DFT results

ordered Sn$_{0.25}$Ge$_{0.5}$Si$_{0.25}$ (I$\bar{4}$2d) / HSE06 with spin–orbit coupling / σ$_a$/τ (undoped, 600 K): 0.0012 ×10¹⁸ per Ω m s / σ$_a$/τ (undoped, 900 K): 0.047 ×10¹⁸ per Ω m s / intrinsic σ/τ along c at 600 K: 0.00087 ×10¹⁸ per Ω m s / intrinsic σ/τ along c at 900 K: 0.037 ×10¹⁸ per Ω m s